Calculations on ScY$_3$ in P6$_3$/mmc with r2SCAN yield a calculated energy gap of 0.00 eV.
Calculations on CuPt$_2$Ba$_6$Br$_3$ in C2/m with r2SCAN+rVV10 yield a Br 4p orbital occupancy per atom of 5.8 and a band center ε_4p − E$_F$ of occupied Br states of -5.43 eV.
Calculations on calcium hydroxide bromide (Ca(OH)Br) in C2/m with r2SCAN+rVV10 yield a density-of-states mass of conduction electrons of 0.37 mₑ, an effective conduction band density of states (300 K) of 5.6e+18 cm^-3, a splitting between the lowest and second-lowest conduction bands of 1.54 eV, a hole eff. mass of 1.5 mₑ, a hole DOS effective mass of 3.1 mₑ and an effective valence band density of states (300 K) of 1.3e+20 cm^-3.
Calculations on Ni5Pd2Pt2 in C2/m with r2SCAN yield a formation energy of -0.05 eV per atom.
With r2SCAN shifted to the HSE06 gap, we obtain for GaLuF$_6$ in Fm$\bar{3}$m a direct-transition absorption onset at α = 10 × 10⁴ cm⁻¹ of 10.24 eV, a direct absorption coefficient at 589 nm of 0.00 per μm and a photovoltaic efficiency limit of a 0.5 μm film from direct optical transitions of 0.0 %.
Calculations on HfNiRhIr in Pmmm with r2SCAN yield an ε″ (interband, 0.5 eV) of 35, an ε″ (interband, 0.75 eV) of 45, an ε″ (interband, 1 eV) of 40, an ε″ (interband, 1.25 eV) of 33, an ε″ (interband, 1.5 eV) of 24 and an ε″ (interband, 2 eV) of 17.
Calculations on MgPt9In2 in P4/mmm with r2SCAN yield a plasma frequency of 4.66 eV, a root-mean-square Fermi velocity of 4.14 ×10⁵ m/s, an interconnect figure of merit ρλ of 10.5 ×10⁻¹⁶ Ω m², a smallest intraband plasma frequency of 3.86 eV, a ħω_p (max) of 5.01 eV and a ρλ product along the best axis of 8.93 ×10⁻¹⁶ Ω m².
With r2SCAN, we obtain for Sn$_2$AlBa$_2$ in C2/m a plasma frequency of 2.31 eV, a root-mean-square Fermi velocity of 4.09 ×10⁵ m/s, an interconnect figure of merit ρλ of 40.2 ×10⁻¹⁶ Ω m², a smallest intraband plasma frequency of 1.03 eV, a ħω_p (max) of 3.50 eV and a ρλ product along the best axis of 18.4 ×10⁻¹⁶ Ω m².
Calculations on Ag6Au2Sb in Immm with r2SCAN yield a ρ × λ (worst axis) of 19.1 ×10⁻¹⁶ Ω m².
Calculations on LaTl$_2$CsBr$_6$ in R3 with r2SCAN+rVV10 yield a formation energy of -1.66 eV per atom.
Calculations on Ce2SnS5 in Pbam with r2SCAN yield a mean Bader basin volume V$_{Bader}$ of Ce of 19.4 Å^3, a mean Bader basin volume V$_{Bader}$ of Sn of 15.1 Å^3 and a mean Bader basin volume V$_{Bader}$ of S of 24.8 Å^3.
With r2SCAN, we obtain for NpNi$_2$Na$_2$S$_4$ in C2/m a magnetic moment per atom of 0.00 Bohr magnetons per atom.